YRu2 (P63/mmc) / r2SCAN / E_f -0.31 eV/atom
CuFe₂HfInSb₂Ta₂ (Imm2, no. 44), (0 2 1) facet, NM calculation / r2SCAN (remark: may be polar) / surface energy γ 2.04 J m-2
Gd5Rh11 (F-43m) / r2SCAN / bulk modulus K 159 GPa
SnS2 (R-3m) / HSE06 / theoretical band gap 1.96 eV; vs observed: SnS2 (CdI2 type, P-3m1): band gap 2.22 eV (single crystal, 300 K, indirect, allowed transitions, optical absorption)